## Zr₂Zn₃ [P4/mbm, tetragonal]
r²SCAN results
interband part of Im ε(ω) at a photon energy of 0.5 eV: 69
interband part of Im ε(ω) at a photon energy of 0.75 eV: 41
interband part of Im ε(ω) at a photon energy of 1 eV: 41
interband part of Im ε(ω) at a photon energy of 1.25 eV: 37
interband part of Im ε(ω) at a photon energy of 1.5 eV: 35
interband part of Im ε(ω) at a photon energy of 2 eV: 26

## La₂ZnAs₄ [I4̄m2, tetragonal]
r²SCAN results
interband part of Im ε(ω) at a photon energy of 0.5 eV: 21
interband part of Im ε(ω) at a photon energy of 0.75 eV: 23
interband part of Im ε(ω) at a photon energy of 1 eV: 13
interband part of Im ε(ω) at a photon energy of 1.25 eV: 8.0
interband part of Im ε(ω) at a photon energy of 1.5 eV: 6.4
interband part of Im ε(ω) at a photon energy of 2 eV: 7.3

## Ag₃Au₃Al₂ [P6̄2m, hexagonal]
r²SCAN results
interband part of Im ε(ω) at a photon energy of 0.5 eV: 73
interband part of Im ε(ω) at a photon energy of 0.75 eV: 49
interband part of Im ε(ω) at a photon energy of 1 eV: 39
interband part of Im ε(ω) at a photon energy of 1.25 eV: 39
interband part of Im ε(ω) at a photon energy of 1.5 eV: 27
interband part of Im ε(ω) at a photon energy of 2 eV: 21

## ScTa₆C₃S₆ [C2/m, monoclinic]
r²SCAN results
interband part of Im ε(ω) at a photon energy of 0.5 eV: 30
interband part of Im ε(ω) at a photon energy of 0.75 eV: 16
interband part of Im ε(ω) at a photon energy of 1 eV: 13
interband part of Im ε(ω) at a photon energy of 1.25 eV: 12
interband part of Im ε(ω) at a photon energy of 1.5 eV: 9.1
interband part of Im ε(ω) at a photon energy of 2 eV: 7.1